DFT results

Q: What does HSE06 give for the cobalt interstitial in alpha-GaN (charge +1, spin 1, about C3v symmetry, nucleus: Ga with 4 N at 1.94 to 1.97 Å, 3.98 Å from the atom with the most spin, mean of 3 alike) (remark: the isotropic part lacks core polarization)?
A: The gallium-69 contact hyperfine constant is 12.5 MHz and the b(⁶⁹Ga) (axial hf term, A∥ = a + 2b) is 1.18 MHz.